## Ru2NbMg in No. 225
r2SCAN results
Nb 4d projected DOS at the Fermi level (states/eV per Nb atom): 0.60
Ru 4d projected DOS at the Fermi level (states/eV per Ru atom): 0.77

## Pt4Pd3Fe2 in No. 12
r2SCAN results
DOS at the Fermi level (SOC included): 0.73 per eV per atom

## WPbO4I in No. 12
HSE06 results
computed Eg^dir: 2.28 eV
computed band gap including spin-orbit coupling: 1.93 eV
computed direct band gap with SOC: 2.07 eV

## PaGeO4Br in No. 12
r2SCAN results
mean Bader atomic volume of protactinium: 15.8 Å³
mean Bader atomic volume of germanium: 7.9 Å³
mean Bader atomic volume of oxygen: 14.9 Å³
mean Bader atomic volume of bromine: 32.3 Å³

## MnCo3O8 in No. 186
r²SCAN+U results
average volume per atom: 9.5 Å³ per atom

## BaS4O13 in No. 15
r2SCAN results
me*: 0.88 m_e

## C15H14O3 in No. 7
r²SCAN+rVV10 results
energy offset between the first and second valence bands: 0.00 eV

## IrAg2RbCl6 in No. 148
r²SCAN+rVV10 results
mean atoms-in-molecules (AIM) charge on Rb: 0.88 e
mean atoms-in-molecules (AIM) charge on Ag: 0.59 e
mean atoms-in-molecules (AIM) charge on Ir: 1.07 e
mean atoms-in-molecules (AIM) charge on Cl: -0.52 e

## Rh3Y2La in No. 164
r2SCAN results
unscreened Drude plasma energy: 4.01 eV
energy of the lowest plasmon mode: 11.26 eV
plasmonic quality factor −ε1/ε2 at 633 nm: 0.18
solar-weighted absorptance of an optically thick sample: 42 %
visible light transmittance of a 10 nm film: 38 %
width of the photon-energy range with hyperbolic dispersion: 0.00 eV

## CoTi3N in No. 63
r2SCAN results
avg. Im ε_inter for λ from 800 to 2500 nm: 38

## K3CaIr2O9 in P63/mmc
r2SCAN results
net magnetic moment μ: 0.00 μ_B/atom

## GaZnIrRh in No. 216
r2SCAN results
formation energy per atom: -0.55 eV per atom

## Ag3SbF8 in No. 21
r²SCAN+rVV10 results
number of 4d electrons per silver atom in filled states: 9.9
mean energy of the filled silver 4d states measured from the valence band edge: -1.49 eV
number of 5s electrons per antimony atom in filled states: 0.6
mean energy of the filled antimony 5s states measured from the valence band edge: -10.05 eV
number of 5p electrons per antimony atom in filled states: 0.8
mean energy of the filled antimony 5p states measured from the valence band edge: -6.98 eV

## MoLu2O6 in No. 121
r2SCAN results
shear modulus G: 48.4 GPa
Young modulus: 130 GPa
Poisson's ratio: 0.35
density: 7.42 g/cc
B: 143 GPa
universal elastic anisotropy index: 1.0

## Sc2Co3Ga5 in Ibam
r2SCAN results
mean Bader atomic volume of scandium: 11.4 Å³
mean Bader atomic volume of cobalt: 15.0 Å³
mean Bader atomic volume of gallium: 16.4 Å³

## Sn2Cu in No. 140
r2SCAN results
formation energy per atom: 0.16 eV per atom

## IrCaP in No. 198
r2SCAN results
Drude plasma energy ħΩ_p: 2.68 eV
root mean square (RMS) electron velocity on the Fermi surface: 5.29 ×10⁵ m/s
ρ·λ: 36.5 ×10⁻¹⁶ Ω m²

## PdKCsTe2 in No. 44
r²SCAN+rVV10 results
hole effective mass along [010]: 0.32 m_e
effective hole mass parallel to a: 1.2 m_e
hole eff. mass (c direction): 2.5 m_e

## NbTaAgS4 in No. 156
r²SCAN+rVV10 results
shear modulus G: 31.7 GPa
Young modulus: 82.1 GPa
Poisson's ratio: 0.30
density: 6.46 g/cc
B: 63.1 GPa
universal elastic anisotropy index: 4.7

## Al4Pt2Rh in No. 166
r2SCAN results
formation energy per atom: -1.12 eV per atom

## AuV7 in No. 139
r2SCAN results
number of 3d electrons per vanadium atom in filled states: 4.0
EF-referenced center of mass of the occupied V 3d partial DOS: -1.52 eV
number of 5d electrons per gold atom in filled states: 9.4
EF-referenced center of mass of the occupied Au 5d partial DOS: -6.10 eV

## K3ErS3O12 in No. 7
r2SCAN results
remark: 4f levels left out
energy above hull (E_hull): 0.0 meV per atom
density: 3.37 g/cc

## C12H11N2O8V in No. 11
r²SCAN+rVV10 shifted to the HSE06 gap results
direct absorption edge (α = 1 μm⁻¹): 4.08 eV
computed optical absorption onset relative to Eg: 0.88 eV
direct absorption edge (α = 10 μm⁻¹): 4.43 eV
α_direct at λ = 589 nm: 0.00 per μm
maximum theoretical PV efficiency for a 0.5-micrometer-thick absorber (direct absorption only): 0.1 %

## Ba2Au3InSn4 in P-4m2
r2SCAN results
DOS at EF: 0.35 per eV per atom

## AgO in P42/mmc
r2SCAN results
maximum ρλ over the transport axes: 22.0 ×10⁻¹⁶ Ω m²

## MnBi2Cs2S5 in No. 62
r²SCAN+rVV10 results
net magnetic moment μ: 0.00 μ_B/atom

## Ni2Sr13 in No. 2
r2SCAN results
remark: metallic, and in good metals electrons carry most of the heat
K/G: 1.64
longitudinal sound velocity: 2.95 km s⁻¹
S-wave velocity VS: 1.71 km s⁻¹
average speed of sound: 1.90 km s⁻¹
Debye temperature TD: 155 K
minimum phonon thermal conductivity: 0.27 W/m·K

## KCrUO9N in No. 14
r2SCAN results
mean atoms-in-molecules (AIM) charge on K: 0.92 e
mean atoms-in-molecules (AIM) charge on Cr: 2.22 e
mean atoms-in-molecules (AIM) charge on U: 3.09 e
mean atoms-in-molecules (AIM) charge on N: 0.90 e
mean atoms-in-molecules (AIM) charge on O: -0.79 e

## TaYGd2O7 in No. 63
r2SCAN results
valence-band separation Ev1 − Ev2 within the VBM spin channel: 0.04 eV

## Au6PtPd2 in No. 12
r2SCAN results
Drude plasma energy ħΩ_p: 6.03 eV
root mean square (RMS) electron velocity on the Fermi surface: 8.88 ×10⁵ m/s
ρ·λ: 12.5 ×10⁻¹⁶ Ω m²
plasma frequency along the direction where it is lowest: 5.50 eV
maximum Drude plasma frequency: 6.45 eV
ρλ product along the best axis: 11.6 ×10⁻¹⁶ Ω m²

## Cu3GaSe4 in I-42m
r2SCAN results
remark: metallic, and in good metals electrons carry most of the heat
K/G: 3.68
longitudinal sound velocity: 4.19 km s⁻¹
S-wave velocity VS: 1.87 km s⁻¹
average speed of sound: 2.11 km s⁻¹
Debye temperature TD: 228 K
minimum phonon thermal conductivity: 0.58 W/m·K

## ZnGd2O4 in No. 12
r2SCAN results
K/G: 2.39
longitudinal sound velocity: 5.22 km s⁻¹
S-wave velocity VS: 2.71 km s⁻¹
average speed of sound: 3.03 km s⁻¹
Debye temperature TD: 368 K
minimum phonon thermal conductivity: 0.98 W/m·K